First-principles data

## TiN(111) covered by 2/3 ML O + 1/3 ML OH, both on the N sites that continue the bulk lattice, Cl atom (bonded to Mo, and to Ti of the surface; accepting an H bond from O; one of 2 alike) of intact adsorbed MoCl5, coverage 1.08 per nm²
RPBE ΔSCF on r2SCAN+rVV10 geometries results
remark: its lab check passed, but had no case like this; an idealized termination; may be in another magnetic state; a bond of the surface opens
Cl 2p3/2 XPS peak position on a Fermi-referenced binding-energy scale calibrated with one measured line: 197.77 eV

## bare, unpassivated (110) RuAl, surface Al atom (bonded to 6 Ru and 3 Al, and to Cl of the adsorbate; level with the adsorbate-free surface's top heavy atom; one of 2 alike) beside reacted WCl5 (split into Cl3W (on Al and Ru) and 2 × Cl (on Al and Ru)), coverage 1.00 per nm²
r2SCAN ΔSCF on r2SCAN+rVV10 geometries results
remark: its lab check passed, but had no case like this; other products may be lower
ΔBE(Al 2p3/2) vs. the substrate peak: 0.63 eV
initial-state Al 2p3/2 chemical shift referenced to the substrate signal: 0.79 eV
final-state relaxation term in BE(Al 2p3/2) − BE(substrate Al 2p3/2): -0.16 eV

## gaseous SeH, name: selenium monohydride
ωB97X-D3(BJ) results
Hirshfeld charge q(Se): -0.04 e
Hirshfeld charge q(H): 0.04 e
Se Hirshfeld spin population: 0.98
H Hirshfeld spin population: 0.02

## orthorhombic CuS [Cmcm], r2SCAN structure, axes a < b < c
LAK + Boltzmann transport with a constant mean free path results
remark: not checked against measurements
transverse Lorentz-force magnetoresistance Δρ/ρ (mean over three axes, B × MFP = 100 T nm): 0.84 %
transverse Lorentz-force magnetoresistance Δρ/ρ (mean over three axes, B × MFP = 1000 T nm): 29 %
ordinary (orbital) longitudinal magnetoresistance averaged over three axes at a field–mean-free-path product of 100 T nm: 0.59 %
ordinary (orbital) longitudinal magnetoresistance averaged over three axes at a field–mean-free-path product of 1000 T nm: 6.5 %

## bare Mo(110), surface Mo atom (bonded to H and 10 Mo, and to C of the adsorbate; 0.1 Å above the adsorbate-free surface's top heavy atom; one of 2 alike) beside reacted C2H4 (split into C2H2 (on Mo) and 2 × H (on Mo)), coverage 0.89 per nm²
r2SCAN ΔSCF on r2SCAN+rVV10 geometries results
remark: other products may be lower
Mo 3d5/2 XPS peak position on a Fermi-referenced binding-energy scale calibrated with one measured line: 227.98 eV
ΔBE(Mo 3d5/2) vs. the substrate peak: 0.08 eV
initial-state Mo 3d5/2 chemical shift referenced to the substrate signal: 0.20 eV
final-state relaxation term in BE(Mo 3d5/2) − BE(substrate Mo 3d5/2): -0.12 eV

## baddeleyite-type HfO2, B replacing Hf, charge 0, spin 1/2, about C1 symmetry, nucleus: O with 3 Hf at 2.05 to 2.10 Å, 2.83 Å from the atom with the most spin
r2SCAN on HSE06 geometries results
¹⁷O CQ: 0.93 MHz
spin density integrated over the atom's Voronoi cell: 0.017 electrons

## the gas-phase dissociation GeOI → GeO + I
ωB97M-V//ωB97X-D3(BJ) results
remark: not checked against measurements
BDE at 0 K: 0.20 eV

## gas-phase dissociative ionization e⁻ + Cu(acac)(NCMe) → Cu(acac)⁺ + MeCN + 2 e⁻, NCMe: acetonitrile, acac: acetylacetonato
B2GP-PLYP-D3(BJ)//ωB97X-D3(BJ) results
remark: not checked against measurements; the double hybrid and the other functionals disagree
thermochemical threshold at 0 K: 9.66 eV

## single Cu impurity in carbon-doped silicon oxide (SiCOH) with 25% CH2 bridging, charge +1, Fermi level at mid-gap, mean over cells' lowest sites
DD-PBE0 on r2SCAN geometries results
remark: not checked against measurements; the glass is a bond-switching model
solution energy relative to an isolated Cu atom: -1.30 eV

## gaseous MoHCl3(thf)2, thf: tetrahydrofuran
ωB97M-V//PBE0-D3(BJ) results
energy of the BS singlet above the triplet: 42.7 kJ mol⁻¹

## InGaZnO4 [No. 10], complex of Al replacing Zn and an In monovacancy, Ga and Zn ordered in rows, charge -1, spin 1/2, on the In site with 6 O at a mean 2.19 Å, about Cs symmetry, nucleus: Al with 4 O at 1.75 to 1.84 Å, part of the defect, 5.74 Å from the atom with the most spin
HSE06 hybrid DFT results
²⁷Al quadrupolar coupling constant: -2.22 MHz
quadrupole asymmetry parameter: 0.44
spin density integrated over the atom's Voronoi cell: 0.000 electrons

## gas-phase reaction AlMe2(NEtMe) → AlMe2(NHMe) + C2H4
transition-state theory on r2SCAN-D4//ωB97M-V results
remark: not checked against measurements
log10 k_uni (s⁻¹) in the high-pressure limit at 200 °C: -18.1
log10 k_uni (s⁻¹) in the high-pressure limit at 300 °C: -12.5
log10 k_uni (s⁻¹) in the high-pressure limit at 400 °C: -8.6

## amorphous oxide of Ga and Zn in the atomic ratio 1:1, Ga atom (neighbours O at 1.84, 1.84 and 1.88 Å; nearest metal Zn at 2.80 Å; 4.36 Å from the defect) with the most spin in its sphere at an O vacancy holding one H (charge 0; as H on metal; the missing O was bonded to 1 Ga and 3 Zn; nearest metals Zn at 1.7 Å, Zn at 2.0 Å, Ga at 2.2 Å, Zn at 2.3 Å and Ga at 3.3 Å)
r2SCAN meta-GGA results
remark: not checked against measurements; a learned potential made the glass; this method's Ga and In couplings were 30 to 70% too small in two measured radicals; the isotropic part lacks core polarization; this form is never the stable one in HSE06
isotropic hyperfine parameter for ⁶⁹Ga: 2051 MHz
smallest-magnitude ⁶⁹Ga A-tensor principal value: 1974 MHz
principal ⁶⁹Ga hyperfine coupling constant of intermediate magnitude: 1976 MHz
⁶⁹Ga hyperfine tensor eigenvalue of greatest magnitude: 2202 MHz

## elementary step CH3C(CH2)NC* → CH3C(CH2)N* + C* on NiSi(111) with mixed Ni/Si termination
optB88-vdW//rev-vdW-DF2 results
remark: the same calculation in rev-vdW-DF2 missed its lab check; the surface itself rearranges; the barrier may be far too high, as the path may not begin at the reactant's lowest pose
transition-state energy relative to the adsorbed reactant: 1.31 eV

## the aqueous cleavage of the Si-N bond of Si(NH2)3-NHSi(CH3)3 (a cluster model of SiCN) by HF with H3O⁺, 3 further explicit waters, etchant at 1 mol/L, its parts already together, associative path
ωB97M-V/SMD//B3LYP-D4 results
remark: this method missed its lab check
Gibbs free energy change for forming the third intermediate (adduct) from the isolated reactants at 25 °C: -160.0 kJ mol⁻¹
ΔG‡ of TS4 (H transfer) measured from the separated reactants at 25 °C: -130.8 kJ mol⁻¹
ΔG of adduct intermediate IM4 with respect to the separate reactants at 25 °C: -131.4 kJ mol⁻¹
free energy ΔG at 25 °C of transition state 5 (transfer of hydrogen) relative to the free reactants: -118.1 kJ mol⁻¹
Gibbs energy change from the separated reactants to the fifth intermediate (adduct) at 25 °C: -148.0 kJ mol⁻¹
TS6 Gibbs energy vs. free reactants (Si-N bond rupture, 25 °C): -114.1 kJ mol⁻¹

## m-ZrO2(-111) hydroxylated with 4.5 bridging OH nm⁻², tetrakis(dimethylamido)zirconium adsorbed on a full inhibitor layer of bis(dimethylamino)dimethylsilane (bound by SiMe2(NMe2)2 + H* → SiC4H12N* + C2H7N; 2.3 per nm²), 1.33 nm² cell, gas at 10 Pa
transition-state theory on rev-vdW-DF2//r2SCAN+rVV10 results
remark: not checked against measurements; the reference layer relaxed to a lower form; with estimated vibrations
log10 of the fractional coverage of physisorbed or chemisorbed intact molecules in equilibrium with the gas at 250 °C, not counting reactions: -10.7

## gas-phase reaction MoO2 → MoO + O
CCSD(T)//PBE0-D3(BJ) results
remark: not checked against measurements; a large T1 diagnostic
reaction enthalpy at 298 K: 625.9 kJ mol⁻¹

## bare Ru(0001), surface Ru atom (bonded to 12 Ru; 2.0 Å below the surface's top heavy atom; one of 16 alike)
RPBE ΔSCF on r2SCAN+rVV10 geometries results
Ru 3d5/2 XPS peak position on a Fermi-referenced binding-energy scale calibrated with one measured line: 280.16 eV
ΔBE(Ru 3d5/2) vs. the substrate peak: 0.16 eV

## α-quartz SiO2(0001) slab at a geminal hydroxyl coverage of 9.7 OH/nm², etch step (*O)SiF3 + NH3(g) → *OH + SiF3(NH2)(g) (NH3 breaking the last Si-O back bond; once the site has reacted with 1 HF), 1.44 nm² cell
HSE06-D3(BJ)//r2SCAN+rVV10 with a CCSD(T) cluster correction results
remark: r2SCAN+rVV10 missed its lab check on barriers; a higher saddle may lie on the way
forward barrier from the adsorbed state: 1.48 eV
transition-state energy minus the sum of the isolated reactant energies: 0.72 eV
reverse barrier from an intermediate: 0.58 eV

## wurtzite AlN doped with 8.33% Y on the cation sites, (0001) film at +1% biaxial strain, one quasi-random Al44Y4N48 cell
r2SCAN+rVV10 results
density: 3.472 g/cc
effective polar optical phonon frequency in the plane normal to c: 622 cm-1
effective polar phonon frequency along c: 555 cm-1

## MoP [No. 187], unsupported (0001) film with a thickness of 1.75 nm, made, 11 atomic layers, both faces Mo-terminated, with 5.5 O atoms/nm² adsorbed in an ordered layer on the top face, 300 K, current along [11-20]
PBEsol + non-self-consistent spin-orbit coupling on rescaled r2SCAN geometries results
remark: not checked against measurements
ballistic conductance per unit width G/W: 11.8 G₀/nm
area-normalized ballistic conductance: 0.526 ×10¹⁵ S/m²
(G_bal/A)/(G_bal/A)_bulk: 0.839
conductivity ratio σ/σ_bulk assuming equal, constant relaxation times: 0.515
ballistic conductance ratio G/G_clean (same crystallographic direction): 0.858

## Sr4In2N [No. 141], r2SCAN structure
r2SCAN + SOC results
resistivity–mean free path product for transport along a, constant-λ approximation: 30.4 ×10⁻¹⁶ Ω m²
ρ₀λ product along c (constant mean free path approximation): 179 ×10⁻¹⁶ Ω m²
ρλ (constant λ, from direction-averaged σ): 42.0 ×10⁻¹⁶ Ω m²

## gaseous GeH(NH2)3, name: triaminogermane
binary-encounter-Bethe (BEB) theory on Hartree-Fock orbitals with an ωB97M-V threshold results
remark: not checked against measurements
total electron ionization cross section at 10 eV: 0.0935 Å²
total electron ionization cross section at 12 eV: 0.501 Å²
total electron ionization cross section at 15 eV: 1.59 Å²
total electron ionization cross section at 20 eV: 3.87 Å²
total electron ionization cross section at 30 eV: 7.40 Å²
total electron ionization cross section at 50 eV: 10.4 Å²

## hydroxylated (001) surface of anatase TiO2 with 4.7 terminal OH groups per nm², surface O atom (bonded to H and Ti, and to Zn of the adsorbate; donating an H bond to O; 0.1 Å below the adsorbate-free surface's top heavy atom) beside the adsorbed product of the step O-H* + ZnEt2 → O-ZnEt* + C2H6, coverage 0.78 per nm²
r2SCAN on r2SCAN+rVV10 geometries results
remark: the real surface's full reconstruction is left out; the product may have lower forms
Bader charge on O in the ground state: -1.26 e
final-state Bader charge of O, including the core-hole charge: -0.80 e